Computed values

- In2WO6 [P212121]: r2SCAN shifted to the HSE06 gap direct-transition absorption onset at α = 1 × 10⁴ cm⁻¹ 4.32 eV, computed optical absorption onset relative to E_g 0.14 eV, direct-transition absorption onset at α = 10 × 10⁴ cm⁻¹ 4.63 eV, direct absorption coefficient at 589 nm 0.00 per μm, limiting efficiency of a 0.5-micrometre-thick solar cell based on the direct absorption spectrum 0.0 %
- rhombohedral KNa₂GdBr₆ [R3]: r2SCAN+rVV10 shifted to the HSE06 gap direct-transition absorption onset at α = 1 × 10⁴ cm⁻¹ 5.61 eV, computed optical absorption onset relative to E_g 0.06 eV, direct-transition absorption onset at α = 10 × 10⁴ cm⁻¹ 6.74 eV, direct absorption coefficient at 589 nm 0.00 per μm, limiting efficiency of a 0.5-micrometre-thick solar cell based on the direct absorption spectrum 0.0 %
- monoclinic BaEuI₄ [C2/c]: r2SCAN+rVV10 shifted to the HSE06 gap direct-transition absorption onset at α = 1 × 10⁴ cm⁻¹ 3.75 eV, computed optical absorption onset relative to E_g 0.06 eV, direct-transition absorption onset at α = 10 × 10⁴ cm⁻¹ 3.86 eV, direct absorption coefficient at 589 nm 0.00 per μm, limiting efficiency of a 0.5-micrometre-thick solar cell based on the direct absorption spectrum 0.4 %
- monoclinic Sr₂(CN₂)I₂ [C2/m]: r2SCAN+rVV10 shifted to the HSE06 gap direct-transition absorption onset at α = 1 × 10⁴ cm⁻¹ 5.38 eV, computed optical absorption onset relative to E_g 0.38 eV, direct-transition absorption onset at α = 10 × 10⁴ cm⁻¹ 5.62 eV, direct absorption coefficient at 589 nm 0.00 per μm, limiting efficiency of a 0.5-micrometre-thick solar cell based on the direct absorption spectrum 0.0 %
- rhombohedral Cs₂Cu₃ZrF₁₂ [R3̄m]: r2SCAN shifted to the HSE06 gap direct-transition absorption onset at α = 1 × 10⁴ cm⁻¹ 5.00 eV, computed optical absorption onset relative to E_g 0.29 eV, direct-transition absorption onset at α = 10 × 10⁴ cm⁻¹ 5.76 eV, direct absorption coefficient at 589 nm 0.00 per μm, limiting efficiency of a 0.5-micrometre-thick solar cell based on the direct absorption spectrum 0.0 %
- CsBaCrF6 [Imma]: r2SCAN+U shifted to the HSE06 gap direct-transition absorption onset at α = 1 × 10⁴ cm⁻¹ 5.20 eV, computed optical absorption onset relative to E_g 0.51 eV, direct-transition absorption onset at α = 10 × 10⁴ cm⁻¹ 8.54 eV, direct absorption coefficient at 589 nm 0.00 per μm, limiting efficiency of a 0.5-micrometre-thick solar cell based on the direct absorption spectrum 0.0 %
- triclinic C₁₂H₁₂N₂ [P1̄]: r2SCAN+rVV10 shifted to the HSE06 gap direct-transition absorption onset at α = 1 × 10⁴ cm⁻¹ 4.07 eV, computed optical absorption onset relative to E_g 0.12 eV, direct-transition absorption onset at α = 10 × 10⁴ cm⁻¹ 4.12 eV, direct absorption coefficient at 589 nm 0.00 per μm, limiting efficiency of a 0.5-micrometre-thick solar cell based on the direct absorption spectrum 0.0 %
- monoclinic BaP₄O₁₁ [P2₁/c]: r2SCAN shifted to the HSE06 gap direct-transition absorption onset at α = 1 × 10⁴ cm⁻¹ 7.95 eV, computed optical absorption onset relative to E_g 0.81 eV, direct-transition absorption onset at α = 10 × 10⁴ cm⁻¹ 9.04 eV, direct absorption coefficient at 589 nm 0.00 per μm, limiting efficiency of a 0.5-micrometre-thick solar cell based on the direct absorption spectrum 0.0 %